| Formula | Space group | System | Theory | Density of states within about 0.4 eV of the Fermi level [states/eV per atom] |
|---|---|---|---|---|
| cubic RuRhZnSn | #216 | neutral Sn antisite on the Rh site, cell size N_atoms = 32 | HSE06 | 0.183 |
| hexagonal Ta₄B₃Sn | #194 | neutral vacancy on the B sublattice (site 1 of 2), cell size N_atoms = 48 | HISS | 0.238 |
| tetragonal Pt₃Cu₂Al₃ | #99 | neutral vacancy on the Al sublattice (next to 4 Al, 4 Cu and 4 Pt), cell size N_atoms = 32 | HSEsol | 0.292 |
| triclinic MgGa | #2 | Cd at the Ga position, 1/16 substitution | PBEsol | 0.331 |